DFT results

crystal  case  theory  remark  greatest out-of-plane protrusion of the film's O atoms past its interfacial cation layer [angstrom]
a shorted capacitor of polar (Pca21) Hf0.5Zr0.5O2 (111) between Ru(0001) electrodes  6 cation planes thick, ordered alloy, hcp Ru strained to fit the film, abrupt single-domain model, polarization counted from cubic fluorite, with 1/2 N added for each outermost cation at its top interface, polarized away from the top interface, at the interface that the polarization points away from  r²SCAN+rVV10  not checked against measurements  1.35
shorted FeCAP made of (001)-oriented Pca21 Hf0.5Zr0.5O2 and (111)-oriented, titanium-terminated TiN electrodes  8 cation planes thick, ordered alloy, rock-salt TiN strained to fit the film, abrupt single-domain model, polarization counted from cubic fluorite, with 1/2 N added for each outermost cation at its top interface, polarized away from the top interface, at the interface that the polarization points away from  r²SCAN+rVV10  not checked against measurements; the film became distorted at an interface  1.64